DFT results

Within r²SCAN+rVV10, AsNiTa [Pnma] is found to have a heat of formation of -0.48 eV/atom.
C2S4O6F4 [P21/c] was studied in r²SCAN+rVV10, where its heat of formation equals -0.83 eV/atom.
Na2O7W2 [Cmc21] was studied in r²SCAN, where its shear modulus μ equals 48 GPa and its Young's modulus E equals 122 GPa.
Within r²SCAN+rVV10, AgBaFTe [P4/nmm] is found to have a ρ_calc of 6.65 g/cm³, an energy above the convex hull of competing phases of -57 meV per atom and an atomization energy per atom of 4.41 eV/atom.